Formula & Symmetry & Case & Method & Result \\
\hline
RhZr$_2$ & I4/mcm, no. 140 & - & HSEsol & density of states within about 0.4 eV of the Fermi level 0.834 states/eV per atom \\
wurtzite AlN & P63mc & +2.25% shear strain between [0001] and [1-100] & r2SCAN & mean distance to the nearest neighbour 1.883 Å; shortest distance from Al to its first shell of neighbours 1.882 Å; longest distance from Al to its first shell of neighbours 1.899 Å \\